Simulation summary

compound; symmetry; system; functional; remark; result
La2GaAlSi4; Amm2; -; r2SCAN; -; average DOS within approximately ±0.4 eV of the Fermi level 0.427 states/eV per atom
Zr6RhSb2; P31m; In substituting for Sb, 1 in 6; HSE06; -; average DOS within approximately ±0.4 eV of the Fermi level 0.647 states/eV per atom
Ba2Sr7; P-3m1; (10-11) surface, 10.5 Å film; HISS; -; average DOS within approximately ±0.2 eV of the Fermi level 1.337 states/eV per atom
IrCoNi2Al4; R-3m; neutral Ir vacancy, 32-atom cell; r2SCAN+rVV10; -; "average DOS within approximately ±0.4 eV of the Fermi level 0.308 states/eV per atom; spin polarization near the Fermi level -0.02 %; total magnetic moment per cell 6.481 μ_B; maximum site-projected spin moment 1.273 μ_B"
Mg2CuAs2O8; P-1; (001) surface, 6.2 Å film; PBEsol; -; magnetic moment per atom 0.08 μ_B/atom
Y3Rh2In; P4/mmm; (110) surface, 4.8 Å film; HSE06; -; work function Φ 3.31 eV
Ta2Ni3Zn; P63/mmc; (10-10) surface, 4.2 Å film; HSE06; doubtful: it includes the strain energy of another functional's geometry; surface formation energy 2.51 J/m^2
BaSr2Sc2O6; I4/mmm; -; r2SCAN; -; atomic volume 15.8 Å3/atom